First-principles data

[TASK] an N vacancy near the interface of SiO2 on the polar faces of Al0.25Ga0.75N, 3.9 Å into the Al0.25Ga0.75N from interface 1, the metal face, (0001), of Al0.25Ga0.75N against SiO2, at a site bonded to 2 Al + 2 Ga (remark: one site in one model; includes a wider rearrangement of the stack; the same calculation in HSE06 missed its lab check): defect transition level (+1/0) above EV of Al0.25Ga0.75N = 2.82 eV, defect transition level (0/-1) above EV of Al0.25Ga0.75N = 3.09 eV